DFT results

formula & space group & system & method & surface energy [J/m²] \\
\hline
Pb2SbBr & R-3m & (10-17) surface & r²SCAN & 0.25 \\